Computed values

anatase TiO2 with 1 In for Ti and 1 P for Ti in 8 formula units, lowest arrangement found, stress-free | GGA-PBEsol (remark: the same calculation in r2SCAN+rVV10 missed its lab check; these methods wrongly put other TiO2 phases below rutile) | total energy with respect to the rutile phase -74.3 meV per formula unit